Calculated properties

Within r2SCAN meta-GGA, orthorhombic AlBr2LiSe (No. 20) is found to have a total magnetic moment per atom of 0.00 Bohr magnetons per atom. monoclinic AsNaSeTe (No. 9) was studied in r2SCAN meta-GGA, where its total magnetic moment per atom equals 0.00 Bohr magnetons per atom. Within DFT (PBE), trigonal Bi2O3 (No. 164) is found to have a total magnetic moment per atom of 0.00 Bohr magnetons per atom. zircon-type ScVO4 (I41/amd) was studied in r²SCAN+rVV10, where its total magnetic moment per atom equals 0.00 Bohr magnetons per atom. Within r2SCAN meta-GGA, tetragonal Be2N2Zn (No. 137) is found to have a total magnetic moment per atom of 0.00 Bohr magnetons per atom. Within r²SCAN+U, rhombohedral FeLiO3 (No. 161) is found to have a total magnetic moment per atom of 0.60 Bohr magnetons per atom. Within DFT (PBE), rhombohedral OSiTe (No. 148) is found to have a total magnetic moment per atom of 0.00 Bohr magnetons per atom. Within DFT (PBE), monoclinic O4SbSc (No. 13) is found to have a total magnetic moment per atom of 0.00 Bohr magnetons per atom. triclinic CoFeMnO6Ta (No. 1) was studied in r2SCAN meta-GGA, where its total magnetic moment per atom equals 0.20 Bohr magnetons per atom. Within DFT (PBE), rhombohedral As2HgK4 (No. 166) is found to have a total magnetic moment per atom of 0.00 Bohr magnetons per atom. ZnRhF6 (R-3) was studied in r2SCAN meta-GGA (remark: the magnetic order is undecided), where its total magnetic moment per atom equals 0.12 Bohr magnetons per atom. Within HSE06 hybrid DFT, inverse trirutile Cr2O6W is found to have a total magnetic moment per atom of 0.00 Bohr magnetons per atom. rhombohedral FeMg3O4 (No. 166) was studied in r²SCAN+U (remark: the magnetic order is undecided), where its total magnetic moment per atom equals 0.50 Bohr magnetons per atom. monoclinic BaO7P2Zn (No. 5) was studied in r2SCAN meta-GGA, where its total magnetic moment per atom equals 0.00 Bohr magnetons per atom. Within r²SCAN+U, triclinic Fe5Li3Na2O10 (No. 2) (remark: the magnetic order is undecided) is found to have a total magnetic moment per atom of 1.12 Bohr magnetons per atom. orthorhombic Fe2Si2Ti (No. 57) was studied in r2SCAN meta-GGA, where its total magnetic moment per atom equals 0.00 Bohr magnetons per atom. Within HSE06 hybrid DFT, rhombohedral perovskite AlBiO3 is found to have a total magnetic moment per atom of 0.00 Bohr magnetons per atom. Within rev-vdW-DF2, OsSb2 (Pnnm) is found to have a total magnetic moment per atom of 0.00 Bohr magnetons per atom. monoclinic Cr3O16Se9Si11 (No. 12) was studied in r²SCAN+rVV10, where its total magnetic moment per atom equals 0.00 Bohr magnetons per atom. tetragonal As4KZn2 (No. 139) was studied in r2SCAN meta-GGA, where its total magnetic moment per atom equals 0.00 Bohr magnetons per atom. Within HSEsol, cubic Cl6PtTl2 (No. 225) is found to have a total magnetic moment per atom of 0.00 Bohr magnetons per atom. monoclinic H2KO3PS (No. 8) was studied in r²SCAN0, where its total magnetic moment per atom equals 0.00 Bohr magnetons per atom. Within r2SCAN meta-GGA, orthorhombic P4Sr3 (No. 43) is found to have a total magnetic moment per atom of 0.00 Bohr magnetons per atom. CsFeBr4 (P-1) was studied in r²SCAN+rVV10, where its total magnetic moment per atom equals 0.00 Bohr magnetons per atom.